Crystal; Case; Method; Remark; Result
fluorine-functionalized amorphous SiO2 at a coverage of 4.1 F/nm²; (1-ethyl-1,4-cyclohexadiene)(ethylbenzene)ruthenium adsorbed, 1.45 nm² cell; transition-state theory on rev-vdW-DF2//r2SCAN+rVV10; "not checked against measurements; crowded by its periodic images; one patch of a glass that a learned potential made; the slab has a lower form"; "Arrhenius activation energy of molecular desorption (250 °C) 0.62 eV; log10 of the rate constant of molecular desorption in s⁻¹ (150 °C) 10.8; log10 of the rate constant of molecular desorption in s⁻¹ (250 °C) 12.2"
amorphous HfO2 with 6.7×10¹⁴ OH/cm²; "(cyclopentadienyl)tris(dimethylamido)zirconium adsorbed on a full inhibitor layer of butanethiol (bound by BuSH + OH* → C4H9S* + H2O; 3.3 per nm²), less one molecule per cell,, 1.19 nm² cell"; transition-state theory on r2SCAN+rVV10; "not checked against measurements; one patch of a glass that a learned potential made; with estimated vibrations"; "Arrhenius activation energy of molecular desorption (250 °C) 0.90 eV; log10 of the prefactor of molecular desorption in s⁻¹ (250 °C) 19.0; log10 of the rate constant of molecular desorption in s⁻¹ (150 °C) 8.3; log10 of the rate constant of molecular desorption in s⁻¹ (250 °C) 10.4; log10 of the rate constant of molecular desorption in s⁻¹ (350 °C) 11.7"
pristine NiAl(110); MoF6 adsorbed, 0.92 nm² cell; transition-state theory on rev-vdW-DF2//r2SCAN+rVV10; "not checked against measurements; the adsorbed molecule has a nearly broken bond"; "Arrhenius activation energy of molecular desorption (250 °C) 2.48 eV; log10 of the rate constant of molecular desorption in s⁻¹ (150 °C) -12.4; log10 of the rate constant of molecular desorption in s⁻¹ (250 °C) -6.8; log10 of the rate constant of molecular desorption in s⁻¹ (350 °C) -3.0; log10 of the rate constant of molecular desorption in s⁻¹ (450 °C) -0.2"
pristine TiN(100); "MoCl5 adsorbed on a full inhibitor layer of benzaldehyde (bound by benzaldehyde → benzaldehyde*; 2.2 per nm²), less one molecule per cell,, 1.78 nm² cell"; transition-state theory on rev-vdW-DF2//r2SCAN+rVV10; "not checked against measurements; its electronic state is in doubt; the inhibitors move aside, over an unknown barrier; with estimated vibrations"; "Arrhenius activation energy of molecular desorption (400 °C) 4.91 eV; log10 of the rate constant of molecular desorption in s⁻¹ (250 °C) -28.1; log10 of the rate constant of molecular desorption in s⁻¹ (400 °C) -17.5; log10 of the rate constant of molecular desorption in s⁻¹ (550 °C) -10.8"
amorphous Si3N4 with 4.3×10¹⁴ cm⁻² NH2 and 4.3×10¹⁴ cm⁻² NH; bis(1-dimethylamino-2-propoxo)copper adsorbed, 2.33 nm² cell; transition-state theory on HSE06-D3(BJ)//r2SCAN+rVV10; "not checked against measurements; one patch of a glass that a learned potential made; the slab has a lower form"; "Arrhenius activation energy of molecular desorption (250 °C) 1.36 eV; log10 of the rate constant of molecular desorption in s⁻¹ (150 °C) 2.4; log10 of the rate constant of molecular desorption in s⁻¹ (250 °C) 5.5; log10 of the rate constant of molecular desorption in s⁻¹ (350 °C) 7.6; log10 of the rate constant of molecular desorption in s⁻¹ (450 °C) 9.1"
bare W(110); "MoOCl4 adsorbed on a full inhibitor layer of aniline (bound by aniline → C6H6N* + ½ H2; 2.7 per nm²), less one molecule per cell,, 1.48 nm² cell"; transition-state theory on r2SCAN+rVV10; "not checked against measurements; with estimated vibrations"; "Arrhenius activation energy of molecular desorption (400 °C) 6.15 eV; log10 of the prefactor of molecular desorption in s⁻¹ (400 °C) 18.0; log10 of the rate constant of molecular desorption in s⁻¹ (250 °C) -41.4; log10 of the rate constant of molecular desorption in s⁻¹ (400 °C) -28.1; log10 of the rate constant of molecular desorption in s⁻¹ (550 °C) -19.7"
bare Cu(110); "MoO2Cl2 adsorbed on a full inhibitor layer of aniline (bound by aniline → C6H6N* + ½ H2; 3.7 per nm²), 1.08 nm² cell"; transition-state theory on optB88-vdW//r2SCAN+rVV10; "not checked against measurements; it binds more strongly between the inhibitors; rates may be too high at low temperature; with estimated vibrations"; "Arrhenius activation energy of molecular desorption (400 °C) 0.64 eV; log10 of the rate constant of molecular desorption in s⁻¹ (250 °C) 10.2; log10 of the rate constant of molecular desorption in s⁻¹ (400 °C) 11.6; log10 of the rate constant of molecular desorption in s⁻¹ (550 °C) 12.5"
bare β-Mo2N(001); MoCl5 adsorbed, 1.44 nm² cell; transition-state theory on r2SCAN+rVV10; "not checked against measurements; r2SCAN+rVV10's magnetism here may be an artefact; the slab has a lower form"; "Arrhenius activation energy of molecular desorption (250 °C) 7.13 eV; log10 of the prefactor of molecular desorption in s⁻¹ (250 °C) 19.3; log10 of the rate constant of molecular desorption in s⁻¹ (150 °C) -65.6; log10 of the rate constant of molecular desorption in s⁻¹ (250 °C) -49.4; log10 of the rate constant of molecular desorption in s⁻¹ (350 °C) -38.3; log10 of the rate constant of molecular desorption in s⁻¹ (450 °C) -30.4"
clean (110) surface of molybdenum; "tricarbonyl(cycloheptatriene)molybdenum adsorbed on a full inhibitor layer of acetic acid (bound by AcOH → C2H3O* + O* + ½ H2; 3.9 per nm²), less one molecule per cell,, 1.54 nm² cell"; transition-state theory on r2SCAN+rVV10; "not checked against measurements; with estimated vibrations"; "Arrhenius activation energy of molecular desorption (250 °C) 2.00 eV; log10 of the prefactor of molecular desorption in s⁻¹ (250 °C) 21.3; log10 of the rate constant of molecular desorption in s⁻¹ (150 °C) -2.5; log10 of the rate constant of molecular desorption in s⁻¹ (250 °C) 2.0; log10 of the rate constant of molecular desorption in s⁻¹ (350 °C) 5.1"
bare amorphous Al2O3 substrate; "bis(ethylcyclopentadienyl)ruthenium adsorbed on a full inhibitor layer of aniline (bound by aniline → C6H6N* + H*; 2.7 per nm²), 1.11 nm² cell"; transition-state theory on r2SCAN+rVV10; "not checked against measurements; one patch of a glass that a learned potential made; with estimated vibrations"; "Arrhenius activation energy of molecular desorption (250 °C) 1.20 eV; log10 of the prefactor of molecular desorption in s⁻¹ (250 °C) 18.2; log10 of the rate constant of molecular desorption in s⁻¹ (150 °C) 4.0; log10 of the rate constant of molecular desorption in s⁻¹ (250 °C) 6.7; log10 of the rate constant of molecular desorption in s⁻¹ (350 °C) 8.5"
clean (10-10) surface of ruthenium; "MoCl5 adsorbed on a full inhibitor layer of aniline (bound by aniline → C6H6N* + ½ H2; 3.3 per nm²), less one molecule per cell,, 0.92 nm² cell"; transition-state theory on rev-vdW-DF2//r2SCAN+rVV10; "not checked against measurements; its electronic state is in doubt; r2SCAN+rVV10's magnetism here may be an artefact; with estimated vibrations"; "Arrhenius activation energy of molecular desorption (400 °C) 2.68 eV; log10 of the rate constant of molecular desorption in s⁻¹ (250 °C) -7.1; log10 of the rate constant of molecular desorption in s⁻¹ (400 °C) -1.3; log10 of the rate constant of molecular desorption in s⁻¹ (550 °C) 2.3"
amorphous-like RuO2 layer on Ru(0001) with 3.8 surface OH per nm² (modelling Ru's native oxide); "bis(ethylcyclopentadienyl)ruthenium adsorbed on a full inhibitor layer of acetylacetone (enol) (bound by Hacac + OH* → C5H7O2* + H2O; 2.5 per nm²), 1.57 nm² cell"; transition-state theory on rev-vdW-DF2//r2SCAN+rVV10; "not checked against measurements; its electronic state is in doubt; one patch of a glass that a learned potential made; with estimated vibrations"; "Arrhenius activation energy of molecular desorption (250 °C) 1.03 eV; log10 of the rate constant of molecular desorption in s⁻¹ (150 °C) 6.0; log10 of the rate constant of molecular desorption in s⁻¹ (250 °C) 8.4; log10 of the rate constant of molecular desorption in s⁻¹ (350 °C) 9.9"